First-principles data

## Nb-substituted rutile GeO₂ (P42/mnm) ([Nb] = 7.5×10²⁰ cm⁻³, 2.08% of Ge sites), neutral dopants arranged periodically, fixed undoped r2SCAN cell, without spin-orbit interaction
TASK on r2SCAN geometries results
remark: not checked against measurements
centroid of the majority-spin Nb d resonance in the conduction band, measured from the valence band maximum: 4.40 eV
onset of the majority-spin Nb d-derived states in the conduction band above the VBM: 4.26 eV
top of the spin-majority Nb d-derived band in the CB, measured from the VBM: 4.54 eV
filling fraction of the majority-spin Nb d state in the conduction band: 0.0 %
Nb contribution to the Nb d level in the conduction band, majority-spin channel: 76 %